Computed values

Calculations on Hf4C3Cl2 [P-3m1] with r2SCAN meta-GGA yield a hyperbolic bandwidth of 0.33 eV, a chroma of 13, a L* of 59, a red–green coordinate a* of 0.00, a yellowness (b*) of 13 and a minimum plasma energy over polarizations of 0.43 eV.

With r2SCAN meta-GGA, we obtain for ZrSiSe [P4/nmm] a hyperbolic bandwidth of 0.13 eV, a chroma of 2, a L* of 71, a red–green coordinate a* of -1, a yellowness (b*) of 1 and a minimum plasma energy over polarizations of 1.29 eV.

With r2SCAN meta-GGA, we obtain for Zr$_3$AlN [Cmcm, No. 63] a hyperbolic bandwidth of 0.00 eV, a chroma of 4, a L* of 75, a red–green coordinate a* of -1, a yellowness (b*) of 4 and a minimum plasma energy over polarizations of 1.83 eV.

Calculations on Ta$_3$S$_2$ [Aem2, No. 39] with r2SCAN+rVV10 yield a hyperbolic bandwidth of 0.00 eV, a chroma of 3, a L* of 76, a red–green coordinate a* of 1, a yellowness (b*) of 3 and a solar absorptivity of a planar surface of 51 %.